Simulation summary

Crystal  Space group  System  Theory  Remark  Result
(100)-oriented BaMgPF surface  P4/nmm  8.6 Å thick  HISS+SOC  -  calculated direct band gap 2.379 eV
ordered HfPtS$_{1.5}$Se$_{2.5}$  -  neutral Se vacancy defect ($\mathrm{Vac_{Se}}$) (site 3 of 3) in a sheet, 36 atoms/cell  PBEsol  -  calculated widest gap in the density of states around E$_{F}$ 0.456 eV; calculated energy gap between occupied and unoccupied states 0.173 eV
BeAg2GeSe4  I-4  As substituting for Se, 1 in 16  PBEsol+D3(BJ)  -  total magnetic moment per cell 0.928 μB; largest local spin magnetic moment μ$_{spin}$ 0.157 μB
(11$\bar{2}$0)-oriented Sc$_{2}$AsSe surface  R$\bar{3}$m  9.5 Å thick  r2SCAN  -  workfunction 3.3 eV
(10$\bar{1}$1)-oriented ZrMn$_{6}$Ge$_{6}$ surface  P6/mmm  3.8 Å thick  r2SCAN  doubtful  workfunction 4.5 eV
HgGa$_{2}$Se$_{2}$Te$_{2}$  C2  neutral Se vacancy defect ($\mathrm{Vac_{Se}}$), 35-site supercell, all Δμ = 0 relative to the elemental phases  r2SCAN+SOC  doubtful: it includes the strain energy of another functional's geometry  formation energy E$_{f}$ 2.4 eV
(101)-oriented ordered Ge$_{0.2}$Si$_{0.8}$ surface  I4$_{1}$/amd  d$_{slab}$ = 11.5 Å, hydrogen termination  PET-OMAD-S (machine-learned potential)  -  excess energy per unit surface area vs. the bulk and free H$_{2}$ molecules 0.174 J/m2
(100)-oriented ScZr$_{2}$Co surface  Pnma  12.3 Å thick  HSE06  -  DOS near E$_{F}$ (about ±0.2 eV) 0.881 states/eV per atom